Calculated properties

Formula; System; Theory; H-H distance (forming bond) [Å]; H-H Mayer bond order (forming bond)
transition state of the gas-phase protolysis TaH3Cp2 + CH3CH2OH → TaH2(CH3CH2O)Cp2 + H2; via the spin-singlet route; ωB97X-D3(BJ); 0.90; 0.53